DFT results

Within DFT (PBEsol), a neutral Co antisite on the Ti site (Co_Ti) (13-fold site) in Ti5Co2 in #15 (28 atoms/cell) (remark: doubtful: it relaxed to a cell whose proportions differ from the given one's by over 8%) is found to have a near-Fermi-level density of states (DOS, window half-width ≈ 0.4 eV) of 1.054 states/eV per atom.
Within r2SCAN meta-GGA, a neutral Si-on-Cu antisite in BaCu2Si in R-3m (32-atom cell) is found to have a near-Fermi-level density of states (DOS, window half-width ≈ 0.4 eV) of 0.379 states/eV per atom.
Within DFT-LDA, a neutral Bi antisite on the Ca site (Bi_Ca) (9-fold site) in Ca5Si2Bi in #69 (32 atoms/cell) is found to have a near-Fermi-level density of states (DOS, window half-width ≈ 0.4 eV) of 0.361 states/eV per atom.
Within DFT (PBEsol), Pt substituting for Co (Pt_Co) (site 3 of 5) in Co5Pd4Ni in #156 (5% Pt doping) is found to have a near-Fermi-level density of states (DOS, window half-width ≈ 0.4 eV) of 1.062 states/eV per atom, a spin polarization around the Fermi energy of -64.24 %, a total magnetic moment per cell of 42.6 μB and a largest local spin magnetic moment μ_spin of 1.958 μB.
UOS in P4/nmm was studied in r2SCAN meta-GGA (remark: doubtful), where its near-Fermi-level density of states (DOS, window half-width ≈ 0.4 eV) equals 0.468 states/eV per atom and its spin polarization around the Fermi energy equals 92.54 %.
Fe substituting for Co (Fe_Co) (next to 9 Co and 3 Cu) in Co4Ag5Cu3 in #156 (8.33% Fe doping) was studied in OFR2, where its near-Fermi-level density of states (DOS, window half-width ≈ 0.4 eV) equals 0.638 states/eV per atom, its spin polarization around the Fermi energy equals -52.97 %, its total magnetic moment per cell equals 22.13 μB and its largest local spin magnetic moment μ_spin equals 2.844 μB.
Within MVS, V3WMo4 in #123 is found to have a near-Fermi-level density of states (DOS, window half-width ≈ 0.4 eV) of 0.620 states/eV per atom.
Within DFT (PBEsol), a neutral interstitial N atom (N_i) in V2CrMn in #225 (32 atoms/cell) is found to have a near-Fermi-level density of states (DOS, window half-width ≈ 0.4 eV) of 0.676 states/eV per atom.
Within HSE06 hybrid DFT, Se substituting for S (Se_S) (site 4 of 4) in Nb6InS8 in #143 (12.5% Se doping) is found to have a near-Fermi-level density of states (DOS, window half-width ≈ 0.4 eV) of 0.177 states/eV per atom.
Within r2SCAN meta-GGA, TiRu2Ni2Al3 in Cm is found to have a near-Fermi-level density of states (DOS, window half-width ≈ 0.4 eV) of 0.430 states/eV per atom.
BaGaAl in #156 was studied in HSE12s, where its near-Fermi-level density of states (DOS, window half-width ≈ 0.4 eV) equals 0.528 states/eV per atom.
Within r²SCAN+SOC, a neutral Bi antisite on the As site (Bi_As) in HgBiAs in #156 (27 atoms/cell) is found to have a near-Fermi-level density of states (DOS, window half-width ≈ 0.4 eV) of 0.270 states/eV per atom.
Mg substituting for Fe (Mg_Fe) in FeIr3 in #221 (sublattice concentration 1/8) was studied in HSE06 hybrid DFT, where its near-Fermi-level density of states (DOS, window half-width ≈ 0.4 eV) equals 0.690 states/eV per atom, its spin polarization around the Fermi energy equals 3.66 % and its largest local spin magnetic moment μ_spin equals 3.648 μB.
Neutral interstitial Ir (Ir_i) in Y4Ir4Ga in #12 (27 atoms/cell) was studied in HSE06 hybrid DFT, where its near-Fermi-level density of states (DOS, window half-width ≈ 0.4 eV) equals 0.408 states/eV per atom.
Within HSE06 hybrid DFT, Pd substituting for Ni (Pd_Ni) (11-fold site) in YNi2Zn in #51 (6.25% Pd doping) is found to have a near-Fermi-level density of states (DOS, window half-width ≈ 0.4 eV) of 0.473 states/eV per atom.
Hg substituting for Ga (Hg_Ga) (3-fold site) in SrGa6 in #123 (sublattice concentration 1/24) was studied in LDA (VWN), where its near-Fermi-level density of states (DOS, window half-width ≈ 0.4 eV) equals 0.311 states/eV per atom.